[r²SCAN] Co5Si (P4/mmm): principal component of the electric field gradient at the silicon site = -1.61 ×10²¹ V/m², quadrupole asymmetry parameter for silicon = 0.00
[r²SCAN] Hf3Zr3MnBi2 (P-62m): d ln M/d ln V = 1.48, bulk modulus B = 102 GPa
[r²SCAN] Sr2Ni4SbAs3 (P-4m2): wavelength of the dip in R(λ) = 480 nm, reflectivity at the dip = 26 %
[r²SCAN] Hf3Al3C5 (P63/mmc): luminous transmittance T_lum for a 10 nm thin film = 51 %, width of the hyperbolic region = 0.85 eV, mean imaginary dielectric constant ε₂ due to interband transitions at wavelengths of 800 to 2500 nm = 0.79
[r²SCAN] SrMgAg4Sn2 (R-3m): average partial charge on strontium by Bader partitioning = 1.40 e, average partial charge on magnesium by Bader partitioning = 1.57 e, average partial charge on silver by Bader partitioning = -0.64 e, average partial charge on tin by Bader partitioning = -0.20 e
[r²SCAN] Ba2PtSn3 (Pmm2): Ba 5p electron count per atom (filled states) = 6.0, E_F-referenced center of mass of the occupied Ba 5p partial DOS = -13.81 eV, Pt 5d electron count per atom (filled states) = 9.3, E_F-referenced center of mass of the occupied Pt 5d partial DOS = -2.83 eV, Sn 5s electron count per atom (filled states) = 1.5, E_F-referenced center of mass of the occupied Sn 5s partial DOS = -7.39 eV
[r²SCAN] AuGeP (C2): formation energy = -0.15 eV per atom
[r²SCAN] Sr2InZrO6 (P21/c): magnetization = 0.083 T, degree of spin polarisation at the Fermi energy = -100 %
[r²SCAN] Sc3Fe2Ge3 (Cmcm) (remark: metallic, and in good metals electrons carry most of the heat): ratio of bulk to shear moduli (K/G) = 1.81, longitudinal wave velocity = 5.59 km s⁻¹, transverse sound velocity = 3.15 km s⁻¹, mean acoustic wave velocity = 3.51 km s⁻¹, Θ_D = 405 K, κ_ph,min = 1.0 W m-1 K-1
[r²SCAN] AgSb (P-1): calculated E_g (with SOC) = 0.00 eV
[r2SCAN+U] K2LaPuO6 (Fm-3m): volume = 16.7 A^3/atom
[r2SCAN shifted to the HSE06 gap] PbTm2S4 (Pnma): index of refraction along a at a wavelength of 589 nm = 2.80, refractive index n along [010] at λ = 589 nm = 2.82, refractive index n in the crystallographic c direction at λ = 589 nm = 2.81